Simulation summary

Q: What does r2SCAN give for YBa2AsO6 in Fm-3m, No. 225?
A: The net magnetic moment μ is 0.00 μ_B/atom.

Task: estimate the r²SCAN+rVV10 result for AcICl3 in P21/m, No. 11.
Answer: formation enthalpy -2.31 eV/atom

Task: estimate the r2SCAN result for Mn3Cu3O8 in R-3m, No. 166.
Answer: magnitude of the spin polarization at the Fermi level 100 %

Task: estimate the r²SCAN+U+rVV10 result for MnZnF5 in C2/c, No. 15.
Answer: ρ 4.06 g/cc and energy relative to the most stable decomposition products 83 meV per atom

Task: estimate the r²SCAN+rVV10 result for ZrBr2 in P63/mmc.
Answer: net magnetic moment μ 0.00 μ_B/atom

Task: estimate the r²SCAN+U result for TiScO3 in Cc, No. 9.
Answer: calculated direct band gap 1.36 eV

Task: estimate the PBEsol result for Pt4Ac3Ge4 in C2/m, No. 12.
Answer: formation enthalpy -0.98 eV/atom

Task: estimate the HSE06 result for diantimony trisulfide in Pnn2, No. 34.
Answer: calculated direct band gap 2.06 eV
Measurements on Sb2S3 (Pnma) find a smallest direct gap of 1.72 eV (single crystal, direct, optical absorption).

Task: estimate the r2SCAN result for half-Heusler PdScSb.
Answer: modulus of rigidity 51 GPa and elastic modulus 132 GPa

Q: What does r²SCAN+U+rVV10 give for Ba3CrO5 in I4/mcm?
A: The mean atomic volume is 17.0 A^3/atom.

Q: What does r2SCAN give for NiFeKP2 in P4/nmm, No. 129?
A: The formation enthalpy is -0.53 eV/atom.

Task: estimate the r2SCAN result for IrLaK2O6 in Fm-3m, No. 225.
Answer: largest local moment 0.69 Bohr magnetons, magnetic polarization J 0.00 T, magnitude of the spin polarization at the Fermi level 0.0 % and energy by which FM order is favored over the best competing order -20.7 meV per magnetic atom